Fe₅SiB₂ (space group I4/mcm), (001) surface plane | r2SCAN | γ_surf: 2.30 J/m^2
Ti₂VO₅ (space group C2/c), (11-2) surface plane | r2SCAN+U+rVV10 | γ_surf: 1.60 J/m^2
SrCu₃Si₂ (space group C2/m), (001) surface plane | r2SCAN | γ_surf: 0.90 J/m^2
LaMg₆Ag₄ (space group P-6m2), (21-31) surface plane | r2SCAN | γ_surf: 0.95 J/m^2
Nb2WB2 (space group P4/mbm), (211) surface | r2SCAN | γ_surf: 3.41 J/m^2
Al₄Si (space group I4/m), (121) surface plane | r2SCAN | γ_surf: 0.82 J/m^2
Sc₅ZrN₆ (space group C2/m), (131) surface plane | r2SCAN | γ_surf: 1.43 J/m^2
B8 AlAs, (11-22) surface plane | r2SCAN+rVV10 | γ_surf: 0.86 J/m^2
CsCu₄Se₃ (space group P4/mmm), (101) surface plane | r2SCAN | γ_surf: 0.23 J/m^2
YZr2N3 (space group I4/mmm), (112) surface | r2SCAN+rVV10 | γ_surf: 2.03 J/m^2
Cd7ZnIn16Br32 (space group C2/m), (10-1) surface | r2SCAN | γ_surf: 0.10 J/m^2
RuRh₂ (space group I4/mmm), (101) surface plane | r2SCAN | γ_surf: 2.80 J/m^2
AgIn₂AsS₂ (space group I-4m2), (001) surface plane | r2SCAN (remark: may be polar) | γ_surf: 0.96 J/m^2
LuNiRu (space group Imma), (010) surface plane, no spin | r2SCAN | γ_surf: 2.10 J/m^2
Co2GaGe (space group Fm-3m), (211) surface | r2SCAN | γ_surf: 1.44 J/m^2
TbTh3 (space group Pm-3m), (100) surface | r2SCAN | γ_surf: 1.12 J/m^2